First-principles data

At the SCAN level, ordered Sc0.5Al0.5N (P2/m) shows a computed energy band gap of 1.2 eV.
At the DFT (r2SCAN) level, BeAu2SiS4 (I-4) (remark: doubtful) shows a hole eff. mass (directional harmonic avg.) of 0.942 m₀.
According to rev-vdW-DF2, Pd2AuZn6 (P-62m) has a formation energy of -0.3 eV atom⁻¹.
At the DFT (LDA) level, Y3SnAs4 (Pm-3m) shows a longitudinal wave speed c_L in a polycrystal of 4.834 km s⁻¹, an isotropic aggregate V_S of 2.699 km s⁻¹ and a Debye temperature from elastic wave velocities of 313.3 K.